DFT results

orthorhombic intermetallic ZrPtPdIn [Imm2, orthorhombic]; r²SCAN; mean density of states in a window of roughly ±0.4 eV centred on EF: 0.547 states/eV per atom; highest Γ-point phonon frequency of the simulation cell: 187.5 1/cm
cubic intermetallic HfCo4Pt [F-43m, cubic]; RPA@PBEsol (remark: doubtful: it includes the strain energy of another functional's geometry); formation enthalpy: -0.37 eV atom⁻¹
rhombohedral Pb3GeO6 [R-3, rhombohedral]; GGA-PBEsol; min. optical phonon freq. at Γ (imag. as negative): 77.56 1/cm
monoclinic tin bromide SnBr2 [C2/m, monoclinic], ε_[100] = +1.5%, uniaxial; r²SCAN+rVV10; lattice parameter along the a axis: 13.35 Å; unit cell dimension b: 4.250 Å; c: 9.942 Å; theoretical density: 4.922 g/cm³; mean distance to the closest neighbouring atom: 2.886 Å; shortest Sn–X distance (X in the first shell): 2.797 Å [measured: unstrained SnBr2 (Pnma): density = 4.923 g/cm³]